NbSeCl (R3m)
functional: r2SCAN+rVV10
4d orbital population per Nb atom (occupied states): 4.1
VBM-referenced center of mass of the occupied Nb 4d partial DOS: -2.84 eV
4p orbital population per Se atom (occupied states): 4.3
VBM-referenced center of mass of the occupied Se 4p partial DOS: -3.26 eV
3p orbital population per Cl atom (occupied states): 5.2
VBM-referenced center of mass of the occupied Cl 3p partial DOS: -5.91 eV

Ta5NbC6 (C2/m)
functional: r²SCAN
5d orbital population per Ta atom (occupied states): 3.7
4d orbital population per Nb atom (occupied states): 3.9
2p orbital population per C atom (occupied states): 3.4
occupied C 2p band centre relative to E_F: -4.96 eV

SrCo(PO4)2 (R-3)
functional: r2SCAN+U
3d orbital population per Co atom (occupied states): 6.9
VBM-referenced center of mass of the occupied Co 3d partial DOS: -3.71 eV
3p orbital population per P atom (occupied states): 1.0
VBM-referenced center of mass of the occupied P 3p partial DOS: -4.99 eV
2p orbital population per O atom (occupied states): 5.0
VBM-referenced center of mass of the occupied O 2p partial DOS: -2.82 eV

LiTl2GeCl5 (Cmc21)
functional: r2SCAN+rVV10
3p orbital population per Cl atom (occupied states): 5.5
VBM-referenced center of mass of the occupied Cl 3p partial DOS: -2.29 eV

intermetallic BaFe2Ga9 (P6/mmm)
functional: r²SCAN
4p orbital population per Ga atom (occupied states): 2.1
occupied Ga 4p band centre relative to E_F: -3.72 eV

strontium nickel platinum antimonide (Sr2NiPt3Sb4) (P-4m2)
functional: r²SCAN
3d orbital population per Ni atom (occupied states): 9.0
occupied Ni 3d band centre relative to E_F: -1.41 eV
5d orbital population per Pt atom (occupied states): 9.2
occupied Pt 5d band centre relative to E_F: -3.67 eV
5s orbital population per Sb atom (occupied states): 1.7
occupied Sb 5s band centre relative to E_F: -9.91 eV

erbium copper antimonide (ErCuSb2) (P4/nmm)
functional: r²SCAN
5d orbital population per Er atom (occupied states): 2.3
occupied Er 5d band centre relative to E_F: -3.02 eV
3d orbital population per Cu atom (occupied states): 9.8
occupied Cu 3d band centre relative to E_F: -3.27 eV
5s orbital population per Sb atom (occupied states): 1.6
occupied Sb 5s band centre relative to E_F: -9.75 eV

Mg3Rh (P63cm)
functional: r²SCAN
4d orbital population per Rh atom (occupied states): 9.1
occupied Rh 4d band centre relative to E_F: -2.11 eV

intermetallic ScRh3 (P63/mmc)
functional: r²SCAN
3d orbital population per Sc atom (occupied states): 1.8
occupied Sc 3d band centre relative to E_F: -2.43 eV
4d orbital population per Rh atom (occupied states): 8.3
occupied Rh 4d band centre relative to E_F: -2.54 eV

Hf4GeP7 (Pm)
functional: r²SCAN
5d orbital population per Hf atom (occupied states): 3.1
occupied Hf 5d band centre relative to E_F: -3.60 eV
4s orbital population per Ge atom (occupied states): 1.3
occupied Ge 4s band centre relative to E_F: -8.84 eV
4p orbital population per Ge atom (occupied states): 2.7
3p orbital population per P atom (occupied states): 3.6

uranium cobalt beryllium silicide (U2Co3BeSi4) (P-4m2)
functional: r²SCAN
3p orbital population per Si atom (occupied states): 2.7
occupied Si 3p band centre relative to E_F: -3.60 eV

Ba2Au2BiAs (P-6m2)
functional: r2SCAN+rVV10
5p orbital population per Ba atom (occupied states): 6.0
occupied Ba 5p band centre relative to E_F: -14.09 eV
5d orbital population per Au atom (occupied states): 9.8
occupied Au 5d band centre relative to E_F: -4.91 eV
6s orbital population per Bi atom (occupied states): 1.8
occupied Bi 6s band centre relative to E_F: -11.24 eV

Ba2MgPd4Sb3 (P-4m2)
functional: r²SCAN
5p orbital population per Sb atom (occupied states): 3.9
occupied Sb 5p band centre relative to E_F: -2.99 eV

lithium thallium mercury chloride (LiTl2HgCl5) (Cmc21)
functional: r2SCAN+rVV10
6s orbital population per Tl atom (occupied states): 1.9
VBM-referenced center of mass of the occupied Tl 6s partial DOS: -3.14 eV
6p orbital population per Tl atom (occupied states): 0.8
5d orbital population per Hg atom (occupied states): 10
VBM-referenced center of mass of the occupied Hg 5d partial DOS: -5.95 eV
3p orbital population per Cl atom (occupied states): 5.5

C14H14N4 (P-1)
functional: r2SCAN+rVV10
2p orbital population per C atom (occupied states): 2.8
VBM-referenced center of mass of the occupied C 2p partial DOS: -4.64 eV
1s orbital population per H atom (occupied states): 0.7
VBM-referenced center of mass of the occupied H 1s partial DOS: -5.25 eV
2p orbital population per N atom (occupied states): 3.6
VBM-referenced center of mass of the occupied N 2p partial DOS: -2.85 eV

Ba2PtGa3 (Fmmm)
functional: r²SCAN
4p orbital population per Ga atom (occupied states): 2.5
occupied Ga 4p band centre relative to E_F: -2.23 eV

silver scandium plutonium sulfide (Ag2Sc2PuS6) (C2/m)
functional: r²SCAN
4d orbital population per Ag atom (occupied states): 9.8
VBM-referenced center of mass of the occupied Ag 4d partial DOS: -3.21 eV
3d orbital population per Sc atom (occupied states): 1.6
6d orbital population per Pu atom (occupied states): 2.5
5f orbital population per Pu atom (occupied states): 5.1
VBM-referenced center of mass of the occupied Pu 5f partial DOS: -1.25 eV

TiV2Ru5B2 (P4/mbm)
functional: r²SCAN
3d orbital population per Ti atom (occupied states): 2.8
occupied Ti 3d band centre relative to E_F: -2.53 eV
3d orbital population per V atom (occupied states): 3.7
occupied V 3d band centre relative to E_F: -1.95 eV
4d orbital population per Ru atom (occupied states): 7.3
occupied Ru 4d band centre relative to E_F: -3.01 eV

CsRbAg2HfSe4 (P2)
functional: r2SCAN+rVV10
5d orbital population per Hf atom (occupied states): 2.9
4p orbital population per Se atom (occupied states): 4.8
VBM-referenced center of mass of the occupied Se 4p partial DOS: -2.12 eV

C14H20O4 (P-1)
functional: r2SCAN+rVV10
2p orbital population per C atom (occupied states): 2.8
VBM-referenced center of mass of the occupied C 2p partial DOS: -4.50 eV
1s orbital population per H atom (occupied states): 0.7
VBM-referenced center of mass of the occupied H 1s partial DOS: -4.92 eV
2p orbital population per O atom (occupied states): 4.6
VBM-referenced center of mass of the occupied O 2p partial DOS: -3.71 eV

Nd2O2Se (P-3m1)
functional: r²SCAN
5d orbital population per Nd atom (occupied states): 1.4
VBM-referenced center of mass of the occupied Nd 5d partial DOS: -2.98 eV
2p orbital population per O atom (occupied states): 4.9
VBM-referenced center of mass of the occupied O 2p partial DOS: -2.83 eV
4p orbital population per Se atom (occupied states): 4.7
VBM-referenced center of mass of the occupied Se 4p partial DOS: -1.47 eV

C12H7BrCl2O3S (P-1)
functional: r2SCAN+rVV10
2p orbital population per C atom (occupied states): 2.8
VBM-referenced center of mass of the occupied C 2p partial DOS: -4.82 eV
1s orbital population per H atom (occupied states): 0.7
VBM-referenced center of mass of the occupied H 1s partial DOS: -5.82 eV
2p orbital population per O atom (occupied states): 4.6
VBM-referenced center of mass of the occupied O 2p partial DOS: -4.13 eV

KMgAsI6 (P312)
functional: r2SCAN+rVV10
3p orbital population per K atom (occupied states): 6.0
VBM-referenced center of mass of the occupied K 3p partial DOS: -12.81 eV
4s orbital population per As atom (occupied states): 2.0
VBM-referenced center of mass of the occupied As 4s partial DOS: -9.79 eV
4p orbital population per As atom (occupied states): 2.7
5p orbital population per I atom (occupied states): 5.4

C6H6Br3N (P21/m)
functional: r2SCAN+rVV10
2p orbital population per C atom (occupied states): 2.7
VBM-referenced center of mass of the occupied C 2p partial DOS: -4.92 eV
1s orbital population per H atom (occupied states): 0.6
VBM-referenced center of mass of the occupied H 1s partial DOS: -6.73 eV
2p orbital population per N atom (occupied states): 3.9
VBM-referenced center of mass of the occupied N 2p partial DOS: -8.36 eV